First-principles data

We ran TASK on tetragonal Li2Mg2SbP [P4mm, No. 99] (remark: doubtful) and found that its harmonic mean of the directional hole effective masses is 0.417 m_e.
When tetragonal Cu2GaBO4 [I-4, No. 82] is calculated with SevenNet-0 (machine-learned potential), the enthalpy of formation is -1.35 eV per atom.
When tetragonal Zr2TiCu [P4/mmm, No. 123] (+1% biaxial strain in the (100) plane) is calculated with PBEsol (remark: without LO-TO splitting), the ω_max(Γ) is 232 cm^-1.
We ran r²SCAN on tetragonal CdMgZn2Te4 [I-4, No. 82] and found that its average volume per atom is 31.4 Å³ per atom.
We ran DD-RSH-CAM on BaLaAgS3 [Cmcm] and found that its theoretical minimum direct band gap is 3.459 eV.
We ran PET-MAD-S 1.6 (machine-learned potential) on hexagonal CsCaAt3 [P63/mmc, No. 194] and found that its bulk modulus K is 9 GPa.
We ran PBEsol on rhombohedral ZnSiN2 (zinc silicon nitride) [R-3m, No. 166] and found that its a-axis length is 2.821 angstrom, its unit-cell edge length c is 14.90 angstrom, its theoretical density is 5.893 g/cm3, its mean distance to the closest neighbouring atom is 1.986 angstrom, its minimum distance from N to its nearest neighbors is 1.916 angstrom and its maximum distance from N to its first-shell neighbors is 1.916 angstrom.
When trigonal ZnCd3S3Se [P3m1, No. 156] (at 1 GPa) is calculated with DSH, the theoretical minimum direct band gap is 2.270 eV.